## Fe₂O in Pn3̄m
PBE results
net magnetic moment: 2.0 μB/atom

## scheelite-type ReRbO₄
r2SCAN+rVV10 results
volume: 18 Å³/atom

## TiNi2ZnSb2 in R3m, metal: Li, role: anode
r2SCAN results
mean voltage with Li down to 0.05 V: 0.72 V
capacity for Li down to 0.05 V: 382 mAh/g
change of volume with Li down to 0.05 V: 112 %

## Ce3TlN in Pm-3m
r2SCAN results
volume: 25 Å³/atom

## InMnMgTe₃ in P3m1
r2SCAN+rVV10 results
formation energy: -0.6 eV/atom

## Fe₂CuLiS₄ in Pmn2₁
r2SCAN results
density: 3.42 g/cm³
cohesive energy: 4.07 eV/atom

## Ga₂TlF₇ in I4/mmm
r2SCAN results
calculated band gap: 1.3 eV

## BaLiP₇ in P2₁3
r2SCANh results
volume: 26 Å³/atom

## Bi₂Au₃Na₂Cs in P3̄m1
r2SCAN+rVV10 results
volume: 31 Å³/atom

## stannite SnMnCu₂Se₄ in I4̄2m
PBE results
formation energy: -0.3 eV/atom

## MgCN₂ in R3̄m
r2SCAN results
formation energy: -0.8 eV/atom
experiment: formation enthalpy -60.3 kcal/mol (298 K)

## Pt₂Ir₃B₃ in P3m1
r2SCAN results
shear modulus: 34.9 GPa
Young's modulus: 100 GPa